| Crystal | Space group | System | Theory | Remark | Result | observed |
|---|---|---|---|---|---|---|
| Au2SiS3 | Cc | - | HSE | - | calculated direct gap E<sub>g</sub>,dir 3.112 eV; directional harmonic mean hole mass ⟨1/m<sub>h</sub>*⟩⁻¹ 0.731 m₀ | - |
| Sn3S2Se4 | Cm | +1.5% biaxial strain in the (001) plane | r²SCAN | - | calculated direct gap E<sub>g</sub>,dir 1.096 eV | - |
| BeZnSe<sub>2</sub> | I-42d | - | DD-RSH-CAM | - | calculated direct gap E<sub>g</sub>,dir 4.069 eV | - |
| ScRbO<sub>2</sub> | R-3m | - | HSE | - | calculated direct gap E<sub>g</sub>,dir 2.388 eV | - |
| BaSr3O4 | Pm-3m | -2% biaxial strain in the (001) plane | HISS | - | calculated direct gap E<sub>g</sub>,dir 4.341 eV; ΔE vs. the undeformed cell 9.404 meV per atom; average in-plane normal stress (+ tensile, − compressive) -4.385 GPa | - |
| CsK<sub>5</sub>Bi<sub>2</sub> | P3m1 | - | HSE03 | - | calculated direct gap E<sub>g</sub>,dir 0.369 eV | - |
| Cu<sub>2</sub>InAlS<sub>4</sub> | I-42m | - | HSE | - | calculated direct gap E<sub>g</sub>,dir 1.793 eV | - |
| Lu2Sn2O7 | C2/m | - | HSE | - | calculated direct gap E<sub>g</sub>,dir 4.504 eV; directional harmonic mean hole mass ⟨1/m<sub>h</sub>*⟩⁻¹ 1.921 m₀; isotropic shear modulus μ (Hill approximation) 41.63 GPa; aggregate Young's modulus Y (VRH) 112.4 GPa; polycrystalline Poisson's ratio ν (Hill average) 0.350; polycrystalline longitudinal sound velocity 5.160 km s⁻¹ | - |
| CdZn<sub>4</sub>SeTe<sub>4</sub> | R3m | (10-10) biaxial strain, ε = -2.4% | r²SCAN | - | calculated direct gap E<sub>g</sub>,dir 0.774 eV | - |
| LiHf<sub>2</sub>N<sub>3</sub> | P-3m1 | - | mBEEF | - | calculated direct gap E<sub>g</sub>,dir 3.153 eV | - |
| NaTlAg<sub>2</sub>Te<sub>2</sub> | P-3m1 | - | B1WC | - | calculated direct gap E<sub>g</sub>,dir 1.094 eV | - |
| HgZn<sub>3</sub>S<sub>2</sub>Te<sub>2</sub> | R3m | - | M05-2X | - | calculated direct gap E<sub>g</sub>,dir 2.408 eV | - |
| Ca2MgO3 | Immm | at 1.5 GPa | GGA-PBEsol | - | calculated direct gap E<sub>g</sub>,dir 4.336 eV | - |
| 1T-tin diselenide | - | - | rev-vdW-DF2 | doubtful: two programs disagree under rev-vdW-DF2 | calculated direct gap E<sub>g</sub>,dir 0.678 eV | smallest direct gap = 1.97 eV (CdI2 type, single crystal, 77 K, allowed direct transitions, optical absorption edge) |
| thallium niobate (TlNbO<sub>3</sub>) | P4mm | - | GW (G0W0@PBE) | - | calculated direct gap E<sub>g</sub>,dir 3.895 eV | - |
| PbCd3Se2Te2 | Amm2 | - | DD-RSH-CAM | - | calculated direct gap E<sub>g</sub>,dir 2.221 eV | - |